Simulation summary

When titanium-doped Hf0.5Zr0.5O2 in the polar Pca2_1 phase, Ti on 6.25% of cation sites ((001) thin film, in-plane biaxial strain +2%, one Hf15Zr15Ti2O64 quasirandom supercell, homogeneous ferroelectric switching with the path passing through the tetragonal polymorph) is calculated with r2SCAN (remark: not checked against measurements; the tetragonal structure is no minimum here, so the path may pass by others), the energy of the switched state referenced to the as-built state, dopants staying on the same sites is 3.3 meV per formula unit and the half of the polarisation reversal 2P_s along the c-axis is 39.2 μC cm⁻². We ran r2SCAN+rVV10 on Ce-doped o-HfO2 (Pca2₁) at 6.25% of the cation sites, with the dopants layered in successive adjacent cation planes perpendicular to b (stress-free Hf30Ce2O64 supercell, uniform polarization switching with interchange of the polar and nonpolar layers) (remark: not checked against measurements) and found that its energy of the switched state referenced to the as-built state, dopants staying on the same sites is -0.1 meV per formula unit and its half of the polarisation reversal 2P_s along the c-axis is 52.0 μC cm⁻².